Calculated properties

1. initially bare Rh(111), after adsorbing 12.1 Br per nm², reaction Br(g) → Br(surface), 0.75 nm² cell: rev-vdW-DF2//r2SCAN+rVV10 (remark: r2SCAN+rVV10 missed its lab check; a rebuilt layer, which a real surface needn't reach; r2SCAN+rVV10's magnetism here may be an artefact) average reaction energy from zero to this coverage -2.46 eV